DFT results

r2SCAN shifted to the HSE06 gap gives cubic titanium diphosphate (space group Pa-3) an onset of direct absorption at 10 per μm of 4.83 eV, a direct absorption at 589 nm of 0.00 per μm and an efficiency of an ideal solar cell 0.5 μm thick by direct absorption of 0.0 %.
r2SCAN predicts that Pt2AgZn6 (space group C2/m) has a shear modulus of 38.7 GPa, a Young's modulus of 106 GPa, a Poisson ratio of 0.37, a density of 11.4 g/cm³, a hydrostatic bulk modulus of 138 GPa and a universal anisotropy index of 1.9.
r2SCAN+rVV10 gives C8H8N2O2S4Zn (space group P-1) an electron density of states mass of 8.2 m_e, an effective density of conduction states at 300 K of 5.9e+20 per cm³, a distance to the next conduction band of 0.00 eV, a hole mass of 12 m_e, a hole density of states mass of 13 m_e and an effective density of valence states at 300 K of 1.2e+21 per cm³.
r2SCAN predicts that LaIrGe (space group I41md) has an interband ε2 (3 eV) of 13 and an interband ε2 (5 eV) of 8.8.
r2SCAN gives Zr6IrGa2 (space group P-62m) a unscreened plasma energy of free electrons of 3.88 eV, a least unscreened plasma energy over polarisations of 2.66 eV, a lowest plasmon of 15.66 eV, a sunlight absorbed by an opaque piece of 43 %, a daylight through a 10 nm film of 23 % and a width of hyperbolic range of 0.00 eV.
r2SCAN predicts that Bi2GaTaO7 (space group Imma) has an energy above hull of 91 meV/atom, a cohesive energy of 5.21 eV/atom, a density of 9.16 g/cm³ and a formation energy with spin-orbit coupling of -1.912 eV/atom.
r2SCAN predicts that La3PdAg (space group P-1) has an electrons per atom (filled shells, La 5d) of 2.2, a band centre from the Fermi level (filled shells, La 5d) of -1.45 eV, an electrons per atom (filled shells, La 4f) of 0.1, a band centre from the Fermi level (filled shells, La 4f) of -1.60 eV, an electrons per atom (filled shells, Pd 4d) of 9.1 and a band centre from the Fermi level (filled shells, Pd 4d) of -3.59 eV.
r2SCAN+SOC predicts that modderite (cobalt monoarsenide) has an orbital moments (spins along a, Co) of 0.010 μB and an orbital moments (spins along b, Co) of 0.007 μB.